First-principles data

With r2SCAN+rVV10, we obtain for acetylacetone (enol) adsorbed on model SiOCH: methylated a-SiO2, 2.8 Si-CH3 nm⁻², 1.4 OH nm⁻² (1.45 nm² cell) (remark: one patch of a glass that a learned potential made; the slab may have a lower form) a closest O···H contact, O of the molecule to H of the surface of 1.67 Å and a Bader net charge of the adsorbate of 0.04 e.
With r2SCAN+rVV10, we obtain for Mo(CO)6 adsorbed on a full inhibitor layer of 1,2,4-triazole (bound by triazole + OH* → C2H2N3* + H2O; 2.7 per nm²) on amorphous Al2O3 surface bearing 7.2 OH groups per nm² (1.11 nm² cell) (remark: one patch of a glass that a learned potential made; the slab has a lower form) a closest O···H contact, O of the molecule to H of the surface of 2.26 Å, a Mo height of the precursor above the pristine layer's top heavy atom of 0.9 Å and a Bader net charge of the adsorbate of -0.02 e.
With r2SCAN+rVV10, we obtain for butylphosphonic acid adsorbed on O-covered TiN(111) (1 ML O in the sites the next N layer would occupy), 1/3 of the O carrying H (0.93 nm² cell) a closest O···H contact, O of the molecule to H of the surface of 1.42 Å, a closest H···O contact, H of the molecule to O of the surface of 1.58 Å, a Δd_max(O–H)/d0 upon adsorption of 5 % and a Bader net charge of the adsorbate of -0.02 e.
Calculations on Mo(CO)6 adsorbed on a full inhibitor layer of acetic acid (bound by AcOH + NH2* → C2H3O2* + NH3; 4.3 per nm²) on NH2/NH-terminated amorphous Si3N4 (4.3 NH2/nm², 4.3 NH/nm²) (1.16 nm² cell) with r2SCAN+rVV10 (remark: one patch of a glass that a learned potential made; the slab has a lower form) yield a closest O···H contact, O of the molecule to H of the surface of 2.19 Å, a Mo height of the precursor above the pristine layer's top heavy atom of 1.9 Å and a Bader net charge of the adsorbate of -0.02 e.